Simulation summary

compound	symmetry	case	method	remark	result
ZrSnS2Te2	P-3m1, #164	neutral vacant Te site, 24 atoms per supercell, pure elements as reference	N12	doubtful: it includes the strain energy of another functional's geometry	E_form 0.05 eV
Mg4IrPtSi2 (magnesium iridium platinum silicide)	P-6m2, #187	(11-20) slab, 4.2 Å thick	LDA	-	density of states within about 0.2 eV of the Fermi energy 0.538 states/eV per atom
ScCu2Ga3 intermetallic	P6/mmm, #191	-	HSE06	-	theoretical band-gap energy 0.00 eV
BaVS3 (barium vanadium sulfide)	Cmc21, #36	(010) slab, 5.7 Å thick	HSE06	doubtful: it includes the strain energy of another functional's geometry	γ_surf 0.26 J m-2
Pt4Ni5 intermetallic	C2/m, #12	(110) slab, 10.0 Å thick	r²SCAN	-	E_vac − EF 4.90 eV
YSeF	P4/nmm, #129	neutral vacant Y site, 24-atom simulation cell	MS-B86bl	-	theoretical energy gap between occupied and unoccupied states 0.000 eV
TaW3 intermetallic	Immm, #71	(010) slab, 9.0 Å thick	HISS+SOC	-	E_vac − EF 4.94 eV
TiFe3Al2 intermetallic	P4/mmm, #123	neutral vacant Al site, 24 atoms per supercell, pure elements as reference	SevenNet-0 (machine-learned potential)	-	E_form 3.42 eV
ordered Mg0.4Zn0.6S(100) surface	I-4m2, #119	7.7 Å thick	HISS	-	theoretical band-gap energy 4.35 eV
MgAuP	P3m1	-	r²SCAN	-	lattice constant a 4.137 Å; c 8.150 Å
Hf2MoZn2 intermetallic	Cmmm, #65	(100) slab, 3.6 Å thick	HSE06	-	density of states within about 0.2 eV of the Fermi energy 0.645 states/eV per atom
MnFe2B (manganese iron boride)	I-4, #82	(110) slab, 11.8 Å thick	HSE06	-	E_vac − EF 3.86 eV
Pd3Te8 (palladium telluride)	R-3, #148	Sn substituting for Pd, substituted fraction x = 1/9	WC	doubtful: it includes the strain energy of another functional's geometry	substitution energy 1.02 eV
ordered Cs0.75Rb0.25Br	I4/mmm, #139	Na substituting for Rb, substituted fraction x = 1/5	MACE-MPA-0 (machine-learned potential)	-	substitution energy 0.72 eV
ordered W0.75Mo0.25S0.5Se1.5	P-6m2, #187	neutral native Mo interstitial, 36 atoms per supercell, pure elements as reference	LDA	doubtful: it includes the strain energy of another functional's geometry	E_form 2.52 eV
ordered Sn0.25Ge0.75Se0.75Te0.25(11-20) surface	R3m, #160	10.1 Å thick	BEEF-vdW	-	electron affinity χ 4.28 eV
YPdZn4 intermetallic	F-43m, #216	Ta substituting for Y, substituted fraction x = 1/4	r2SCAN+SOC	-	substitution energy 2.02 eV
TiAl3-type Pd3In	I4/mmm	Li substituting for In, 1 in 8	GGA-PBEsol	doubtful	substitution energy 1.27 eV
CoNi7Si2Ge2	Pm, #6	Al substituting for Ni (next to 1 Co, 1 Ge, 7 Ni and 4 Si), substituted fraction x = 1/14	r2SCAN+rVV10	-	substitution energy 0.76 eV
TiNbRu2 intermetallic	P4/mmm, #123	neutral antisite Ti on the Nb sublattice, 32-atom simulation cell	HISS	-	density of states within about 0.4 eV of the Fermi energy 0.431 states/eV per atom
Ag3Al intermetallic	C2/c, #15	-	HSE06	doubtful: it includes the strain energy of another functional's geometry	E_form -0.05 eV per atom
TaVMo8Si6	C2	neutral Si vacancy (next to 8 Mo, 1 Ta and 1 V), 32-atom cell, from the pure elements	HSE06	doubtful: it includes the strain energy of another functional's geometry	E_form 3.45 eV
Co7Ni2AgCu2 intermetallic	Cm, #8	neutral antisite Ag on the Ni sublattice (next to 1 Ag, 7 Co, 3 Cu and 1 Ni), 36 atoms per supercell, pure elements as reference	r²SCAN	-	E_form 1.05 eV
TiTaSn4 intermetallic	I4/mcm, #140	neutral vacant Ta site, 24 atoms per supercell, pure elements as reference	LDA	doubtful: it includes the strain energy of another functional's geometry	E_form 1.09 eV
CaZn2P2 (calcium zinc phosphide)	P-3m1, #164	(10-11) slab, 9.2 Å thick	r²SCAN	-	theoretical band-gap energy 1.30 eV
YBiO3 (yttrium bismuth oxide)	C2/c, #15	Zr substituting for Bi, substituted fraction x = 1/8	SevenNet-l3i5 (machine-learned potential)	-	substitution energy -4.62 eV
MgFeRhPt	F-43m	-	GGA-PBEsol	-	density of states within about 0.2 eV of the Fermi energy 0.941 states/eV per atom; average Fermi velocity 2.091 10⁵ m/s; electron spin polarization in an energy window around EF -80.90 %; elastic stiffness coefficient c11 174.5 GPa; elastic stiffness coefficient c12 178.9 GPa; elastic stiffness coefficient c44 102.1 GPa
ScCuSe2 (scandium copper selenide)	P3m1, #156	-	r²SCAN	-	theoretical minimum vertical band gap 1.421 eV
Hf3Pd2In3 intermetallic	P-62m, #189	-	SevenNet-0 (machine-learned potential)	-	Hill shear modulus 20.13 GPa; Hill-averaged Young's modulus 57.28 GPa; elastic stiffness coefficient c11 149.8 GPa; elastic stiffness coefficient c12 116.8 GPa; elastic stiffness coefficient c13 108.7 GPa; elastic stiffness coefficient c33 143.1 GPa
Be2Zn5S4Se3	R3m, #160	neutral native Zn interstitial, 56-atom simulation cell	GGA-PBEsol	doubtful	net magnetic moment of the simulation cell (spin only) 0.196 μB; maximum atom-resolved spin moment 0.045 μB
ordered Hg0.4Zn0.6Se0.1S0.1Te0.8	Cm, #8	-	HSE06	doubtful: it includes the strain energy of another functional's geometry	ΔH_mix relative to Hg2Zn3SeTe4 (R3m) and Hg2Zn3STe4 (R3m) -0.088 meV/atom
ordered AlAs0.5Sb0.5	Pm, #6	-	WC	-	theoretical widest gap in the density of states around EF 0.530 eV; theoretical energy gap between occupied and unoccupied states 0.530 eV